Relaxed structures from a DFT study of the ligand transfer F* + Hhfac → hfac* + HF, which hands hfac to a top Zr atom (originally bonded to 6 F) on amorphous ZrF4

They can include metastable forms and reference structures, such as a clean host or a free molecule. Learned potentials proposed many of the starting structures, and made any amorphous part.

A slab (C5F90H2O2Zr21), relaxed in r2SCAN+rVV10 with the first 29 atoms held:
120
Lattice="11.8 0 0 0 11.8 0 0 0 27.5" pbc="T T F"
F 5.17 3.667 6
F 0.532 4.225 6.299
F 5.885 0.834 6.603
F 3.021 1.759 6.646
F 0.841 9.251 6.901
F 9.832 0.775 7.142
Zr 4.769 2.257 7.186
F 8.232 7.753 7.41
F 10.081 3.403 7.685
F 5.358 6.38 7.696
F 0.776 6.566 7.722
Zr 11.765 4.638 8.037
F 10.121 5.927 7.964
F 6.467 2.883 8.49
F 3.026 7.664 8.563
Zr 1.106 8.451 8.568
F 0.235 2.608 8.72
F 3.941 3.478 8.74
F 10.767 8.273 8.673
F 2.725 10.107 8.707
Zr 10.246 1.605 8.766
F 4.37 0.72 8.857
F 1.751 4.505 8.991
F 11.655 0.06 9.06
Zr 8.93 7.241 9.077
F 4.989 9.115 9.229
Zr 4.928 7.051 9.395
F 8.822 0.213 9.552
F 8.221 5.291 9.582
F 6.934 7.455 9.731
F 8.895 2.819 9.782
F 8.554 9.281 9.794
Zr 4.132 10.895 9.966
F 11.148 4.897 10.098
F 5.764 5.197 10.088
F 3.422 5.912 10.121
F 0.646 9.71 10.081
F 6.315 10.943 10.063
Zr 7.017 3.528 10.322
F 0.793 7.126 10.257
F 2.142 2.3 10.646
Zr 3.119 3.918 10.619
F 2.264 11.651 10.564
F 10.879 1.412 10.855
F 5.007 3.025 10.916
F 9.98 7.084 10.887
F 7.045 1.691 11.04
Zr 8.125 10.828 11.081
Zr 0.304 11.561 11.104
F 10.286 10.608 11.161
F 3.568 9.522 11.392
F 1.445 4.806 11.492
F 4.988 7.475 11.493
F 4.496 0.247 11.632
Zr 11.631 6.098 11.789
F 7.687 4.176 12.094
F 2.459 7.279 12.307
F 8.904 0.415 12.357
F 3.96 4.724 12.375
F 8.327 9.269 12.389
F 10.043 5.043 12.531
F 0.779 10.196 12.515
F 6.617 11.069 12.521
F 0.842 0.986 12.626
F 11.602 7.89 12.781
F 8.175 6.719 13.051
Zr 3.933 8.227 13.134
F 2.403 3.092 13.371
F 0.483 5.558 13.604
F 6.048 8.315 13.64
F 4.459 10.197 13.64
Zr 5.241 0.381 13.711
F 5.008 2.455 13.72
F 3.206 0.655 13.926
F 9.056 2.766 13.878
F 6.264 4.742 14.009
F 10.549 10.852 13.954
Zr 8.327 4.831 14.056
F 7.143 1.129 14.166
F 4.23 6.553 14.197
F 2.32 8.912 14.266
Zr 7.959 8.408 14.413
Zr 9.193 0.673 14.454
Zr 4.039 4.237 14.464
Zr 0.215 9.368 14.471
F 11.102 1.357 14.594
F 9.98 8.455 14.63
F 8.208 10.598 14.601
Zr 1.475 1.592 14.666
F 1.174 11.247 14.753
F 0.462 3.418 15.029
F 10.191 5.302 15.006
F 2.37 5.254 15.213
F 7.979 6.536 15.338
F 0.579 7.406 15.269
F 5.253 11.787 15.541
F 3.134 2.695 15.56
F 8.099 4.014 15.823
Zr 0.318 5.373 15.758
F 4.858 4.546 16.124
F 7.141 8.814 16.057
F 9.016 0.926 16.312
F 11.635 9.713 16.277
F 1.255 1.321 16.534
H 9.357 3.743 16.751
O 10.309 3.697 17.07
F 11.391 6.21 17.3
O 1.284 4.255 17.352
C 10.491 3.1 18.216
F 8.149 2.792 18.259
C 1.118 3.489 18.314
F 3.483 3.518 18.494
C 11.71 2.949 18.804
C 9.26 2.554 18.95
C 2.386 3.137 19.121
F 9.378 1.245 19.163
F 2.443 1.823 19.357
H 11.753 2.374 19.718
F 9.154 3.16 20.142
F 2.323 3.768 20.31

A slab (C5F90H2O2Zr21), relaxed in r2SCAN+rVV10 with the first 29 atoms held:
120
Lattice="11.8 0 0 0 11.8 0 0 0 27.5" pbc="T T F"
F 5.17 3.667 6
F 0.532 4.225 6.299
F 5.885 0.834 6.603
F 3.021 1.759 6.646
F 0.841 9.251 6.901
F 9.832 0.775 7.142
Zr 4.769 2.257 7.186
F 8.232 7.753 7.41
F 10.081 3.403 7.685
F 5.358 6.38 7.696
F 0.776 6.566 7.722
Zr 11.765 4.638 8.037
F 10.121 5.927 7.964
F 6.467 2.883 8.49
F 3.026 7.664 8.563
Zr 1.106 8.451 8.568
F 0.235 2.608 8.72
F 3.941 3.478 8.74
F 10.767 8.273 8.673
F 2.725 10.107 8.707
Zr 10.246 1.605 8.766
F 4.37 0.72 8.857
F 1.751 4.505 8.991
F 11.655 0.06 9.06
Zr 8.93 7.241 9.077
F 4.989 9.115 9.229
Zr 4.928 7.051 9.395
F 8.822 0.213 9.552
F 8.221 5.291 9.582
F 6.935 7.456 9.731
F 8.897 2.819 9.783
F 8.554 9.281 9.792
Zr 4.132 10.894 9.966
F 11.146 4.897 10.097
F 5.764 5.197 10.086
F 3.422 5.912 10.121
F 0.646 9.71 10.081
F 6.315 10.943 10.063
Zr 7.017 3.529 10.323
F 0.794 7.126 10.257
F 2.143 2.3 10.641
Zr 3.119 3.918 10.621
F 2.265 11.65 10.564
F 10.879 1.412 10.856
F 5.007 3.025 10.916
F 9.978 7.086 10.888
F 7.046 1.693 11.042
Zr 8.125 10.826 11.081
Zr 0.304 11.562 11.102
F 10.286 10.608 11.161
F 3.57 9.52 11.392
F 1.445 4.807 11.491
F 4.993 7.475 11.494
F 4.496 0.245 11.633
Zr 11.628 6.099 11.786
F 7.674 4.185 12.097
F 2.464 7.274 12.31
F 8.903 0.415 12.355
F 3.968 4.728 12.375
F 8.33 9.268 12.39
F 10.042 5.04 12.528
F 0.78 10.197 12.515
F 6.618 11.067 12.521
F 0.849 0.987 12.621
F 11.604 7.892 12.779
F 8.178 6.716 13.056
Zr 3.938 8.223 13.135
F 2.413 3.092 13.361
F 0.481 5.564 13.599
F 6.053 8.319 13.646
F 4.46 10.194 13.64
Zr 5.24 0.377 13.712
F 5.009 2.45 13.72
F 3.206 0.652 13.929
F 9.046 2.767 13.869
F 6.266 4.73 14.035
F 10.549 10.852 13.957
Zr 8.33 4.826 14.063
F 7.142 1.125 14.168
F 4.244 6.554 14.2
F 2.322 8.914 14.263
Zr 7.964 8.405 14.415
Zr 9.191 0.671 14.451
Zr 4.039 4.23 14.462
Zr 0.218 9.369 14.469
F 11.096 1.367 14.569
F 9.985 8.453 14.63
F 8.209 10.597 14.6
Zr 1.471 1.593 14.664
F 1.173 11.249 14.752
F 0.466 3.427 15.016
F 10.195 5.299 15
F 2.374 5.258 15.189
F 7.98 6.532 15.343
F 0.586 7.409 15.27
F 5.253 11.783 15.543
F 3.121 2.689 15.555
Zr 0.324 5.378 15.75
F 8.13 4.006 15.835
F 4.833 4.52 16.14
F 7.163 8.817 16.066
F 9.023 0.934 16.309
F 11.639 9.711 16.276
F 1.211 1.33 16.524
H 9.399 3.711 16.746
O 10.354 3.677 17.065
O 1.313 4.302 17.344
F 11.372 6.205 17.289
C 10.541 3.132 18.232
F 8.204 2.8 18.285
C 1.15 3.609 18.364
F 3.183 2.439 18.541
C 11.754 3.05 18.853
C 9.321 2.557 18.964
F 9.456 1.244 19.14
C 2.451 3.362 19.162
F 3.154 4.489 19.243
H 11.79 2.531 19.799
F 9.217 3.13 20.171
F 2.195 2.933 20.406

A slab (C5F90H2O2Zr21), relaxed in r2SCAN+rVV10 with the first 29 atoms held:
120
Lattice="11.8 0 0 0 11.8 0 0 0 27.5" pbc="T T F"
F 5.17 3.667 6
F 0.532 4.225 6.299
F 5.885 0.834 6.603
F 3.021 1.759 6.646
F 0.841 9.251 6.901
F 9.832 0.775 7.142
Zr 4.769 2.257 7.186
F 8.232 7.753 7.41
F 10.081 3.403 7.685
F 5.358 6.38 7.696
F 0.776 6.566 7.722
Zr 11.765 4.638 8.037
F 10.121 5.927 7.964
F 6.467 2.883 8.49
F 3.026 7.664 8.563
Zr 1.106 8.451 8.568
F 0.235 2.608 8.72
F 3.941 3.478 8.74
F 10.767 8.273 8.673
F 2.725 10.107 8.707
Zr 10.246 1.605 8.766
F 4.37 0.72 8.857
F 1.751 4.505 8.991
F 11.655 0.06 9.06
Zr 8.93 7.241 9.077
F 4.989 9.115 9.229
Zr 4.928 7.051 9.395
F 8.822 0.213 9.552
F 8.221 5.291 9.582
F 6.936 7.463 9.734
F 8.896 2.816 9.784
F 8.563 9.288 9.768
Zr 4.139 10.893 9.963
F 11.146 4.922 10.092
F 5.775 5.202 10.091
F 3.425 5.893 10.101
F 0.655 9.708 10.095
F 6.322 10.941 10.055
Zr 7.014 3.529 10.328
F 0.808 7.134 10.25
F 2.123 2.29 10.589
Zr 3.103 3.908 10.63
F 2.272 11.648 10.571
F 10.883 1.408 10.859
F 4.997 3.035 10.928
F 9.983 7.123 10.891
F 7.035 1.688 11.037
Zr 8.13 10.812 11.073
Zr 0.31 11.562 11.093
F 10.303 10.602 11.158
F 3.581 9.528 11.395
F 1.426 4.801 11.505
F 4.973 7.461 11.487
F 4.514 0.236 11.632
Zr 11.63 6.128 11.777
F 7.701 4.147 12.104
F 2.461 7.28 12.312
F 8.9 0.389 12.355
F 3.953 4.77 12.362
F 8.364 9.244 12.357
F 10.056 5.094 12.518
F 0.816 10.243 12.546
F 6.619 11.021 12.517
F 0.853 1.011 12.616
F 11.627 7.938 12.773
F 8.092 6.686 13.063
Zr 3.942 8.22 13.136
F 2.493 3.001 13.251
F 0.476 5.651 13.604
F 6.076 8.36 13.561
Zr 5.261 0.341 13.711
F 5.052 2.41 13.701
F 4.439 10.179 13.671
F 3.218 0.611 13.898
F 9.036 2.719 13.855
F 6.198 4.766 13.952
F 10.59 10.881 13.955
Zr 8.331 4.775 14.096
F 7.155 1.072 14.177
F 4.287 6.605 14.226
F 2.288 8.895 14.282
Zr 4.119 4.212 14.422
Zr 7.971 8.38 14.377
Zr 9.21 0.669 14.454
Zr 0.216 9.379 14.47
F 11.113 1.416 14.561
Zr 1.514 1.597 14.591
F 10.004 8.479 14.602
F 8.242 10.55 14.585
F 1.188 11.312 14.816
F 0.612 3.473 14.899
F 10.225 4.969 15.004
F 2.425 5.192 15.008
F 0.509 7.405 15.348
F 8.19 6.534 15.362
F 3.133 2.638 15.504
F 5.237 11.784 15.55
Zr 0.387 5.371 15.719
F 7.887 3.974 15.754
F 7.064 8.739 15.987
F 4.846 4.507 16.125
F 9.013 0.846 16.31
F 11.646 9.733 16.278
F 1.038 1.557 16.523
H 0.147 2.645 17.01
O 10.686 6.21 17.104
O 11.418 3.505 17.187
F 1.408 5.458 17.317
C 9.972 5.852 18.045
F 9.116 8.06 17.964
C 10.723 3.533 18.304
F 10.693 1.182 18.436
F 7.726 6.456 18.417
C 8.973 6.9 18.583
C 9.983 4.596 18.709
C 10.841 2.281 19.168
H 9.385 4.486 19.6
F 0.268 2.262 19.71
F 9.183 7.081 19.899
F 9.943 2.276 20.15

A slab (C5F89HO2Zr21), relaxed in r2SCAN+rVV10 with the first 29 atoms held:
118
Lattice="11.8 0 0 0 11.8 0 0 0 27.5" pbc="T T F"
F 5.17 3.667 6
F 0.532 4.225 6.299
F 5.885 0.834 6.603
F 3.021 1.759 6.646
F 0.841 9.251 6.901
F 9.832 0.775 7.142
Zr 4.769 2.257 7.186
F 8.232 7.753 7.41
F 10.081 3.403 7.685
F 5.358 6.38 7.696
F 0.776 6.566 7.722
Zr 11.765 4.638 8.037
F 10.121 5.927 7.964
F 6.467 2.883 8.49
F 3.026 7.664 8.563
Zr 1.106 8.451 8.568
F 0.235 2.608 8.72
F 3.941 3.478 8.74
F 10.767 8.273 8.673
F 2.725 10.107 8.707
Zr 10.246 1.605 8.766
F 4.37 0.72 8.857
F 1.751 4.505 8.991
F 11.655 0.06 9.06
Zr 8.93 7.241 9.077
F 4.989 9.115 9.229
Zr 4.928 7.051 9.395
F 8.822 0.213 9.552
F 8.221 5.291 9.582
F 6.941 7.473 9.733
F 8.903 2.813 9.788
F 8.583 9.29 9.787
Zr 4.158 10.899 9.948
F 11.139 4.879 10.092
F 5.804 5.216 10.098
F 3.438 5.855 10.065
F 0.68 9.69 10.141
F 6.339 10.928 10.053
F 0.8 7.113 10.229
Zr 7.022 3.538 10.335
F 2.115 2.278 10.449
F 2.283 11.648 10.569
Zr 3.1 3.885 10.684
F 10.898 1.401 10.857
F 5.008 3.05 10.948
F 9.958 7.064 10.881
F 7.039 1.688 11.039
Zr 8.136 10.826 11.084
Zr 0.323 11.56 11.065
F 10.34 10.595 11.163
F 3.587 9.584 11.414
F 1.423 4.832 11.53
F 4.949 7.506 11.467
F 4.558 0.265 11.589
Zr 11.614 6.104 11.748
F 7.737 4.123 12.122
F 4.087 4.954 12.298
F 2.476 7.346 12.308
F 8.932 0.392 12.354
F 8.401 9.269 12.364
F 10.108 4.99 12.514
F 6.636 11.053 12.526
F 0.89 1.057 12.552
F 11.556 8.012 12.595
F 0.921 10.342 12.64
F 2.689 3.077 12.842
F 8.245 6.729 13.05
Zr 3.954 8.299 13.128
F 6.112 8.412 13.456
F 0.42 5.862 13.617
Zr 5.276 0.434 13.68
F 3.205 0.696 13.72
F 5.16 2.518 13.671
F 4.467 10.247 13.698
F 9.167 2.713 13.874
F 6.287 4.953 13.906
F 10.657 10.892 13.888
Zr 8.453 4.823 14.1
F 7.21 1.072 14.193
F 2.276 8.933 14.248
Zr 1.577 1.886 14.347
Zr 4.297 4.402 14.318
F 4.354 6.72 14.251
Zr 0.159 9.259 14.314
Zr 7.944 8.411 14.372
Zr 9.287 0.692 14.461
F 11.244 1.368 14.567
F 0.533 3.59 14.619
F 9.997 8.521 14.641
F 8.308 10.558 14.585
F 2.479 5.197 14.695
F 10.256 5.125 15.047
F 3.179 2.849 15.261
F 8.122 6.581 15.349
F 0.38 7.531 15.366
F 5.144 0.175 15.524
F 7.854 3.937 15.651
F 1.64 0.765 15.843
Zr 0.532 5.437 15.769
F 6.961 8.8 15.927
F 0.368 10.185 15.925
F 4.83 4.749 16.097
F 9.133 0.783 16.317
O 2.106 6.415 16.876
O 1.248 3.859 17
F 4.434 7.662 17.233
F 11.284 5.831 17.291
C 2.812 6.072 17.857
C 1.977 3.825 18.043
F 3.036 1.738 18.151
C 3.813 7.15 18.298
C 2.751 4.857 18.538
F 0.911 1.786 18.586
C 2.055 2.45 18.72
F 3.153 8.137 18.916
F 4.732 6.669 19.137
H 3.383 4.687 19.394
F 2.33 2.569 20.024
